* hexagonal Ti6AgAl [P-6m2]: PBEsol+DMFT maximum PM-phase persistent d-shell moment 0.339 μB, max. instantaneous d moment 1.707 μB, quasi-particle mass in units of the bare band mass 1.318
* monoclinic SrCaSn2S4 [P2/m]: vdW-DF2 cell volume per atom 27 Å3/atom
* Au3Cu5 [Cmmm]: EAM (force field) (remark: without LO-TO splitting) maximum zone-center phonon frequency (no LO-TO splitting) 208 cm⁻¹
* cubic CuSn2 [Fm-3m]: r²SCAN G_VRH 12.85 GPa, Hill Young's modulus E_H 36.40 GPa, elastic stiffness coefficient c11 113.3 GPa, elastic stiffness coefficient c12 51.75 GPa, elastic stiffness coefficient c44 6.50 GPa, Poisson's ratio (Voigt–Reuss–Hill average) 0.416